LDA gives Nb₅Ga [P2/m, No. 10] (-1.5% uniaxial strain along [100]) a theoretical electronic band gap of 0.0 eV.